Computed values

AuKO$_6$Se (No. 149) by MS2 (remark: doubtful) → effective mass of electrons 3.04 m_0
W3S5Se, sheet, +2.25% uniaxial strain along a shortest lattice vector, other dimensions held by GLLB-SC → effective mass of electrons 0.29 m_0
Br$_3$CuLi$_2$ (No. 164) by r2SCAN+D3(BJ) → effective mass of electrons 0.33 m_0
Cd$_3$O$_8$Sn$_3$Zn$_2$ (No. 5) by GGA-PBEsol → effective mass of electrons 0.91 m_0
O$_{12}$S$_3$Sn$_2$ (No. 148) by rev-vdW-DF2 → effective mass of electrons 1.68 m_0
HfZrO4 (R-3m) by r²SCAN → effective mass of electrons 1.11 m_0
MoSSe, sheet, +2% biaxial strain in its plane by GFN1-xTB (tight binding) → effective mass of electrons 0.55 m_0
AlB$_5$N$_6$ (No. 38), at 1.5 GPa by PBE+D3(BJ) → effective mass of electrons 0.58 m_0
Zn4SiS6 (Cc) by AM05 → effective mass of electrons 0.24 m_0
Ruddlesden-Popper Sr2SnO4 (I4/mmm), -0.5% biaxial strain in the (001) plane by PBEsol+D3 → effective mass of electrons 0.35 m_0
ordered Ga$_{0.625}$Al$_{0.375}$N (No. 8), -2.4% biaxial strain in the (001) plane by GGA-PBE → effective mass of electrons 0.23 m_0
ordered LiGa$_{0.5}$Al$_{0.5}$O$_2$ (No. 12) by RPBE → effective mass of electrons 0.44 m_0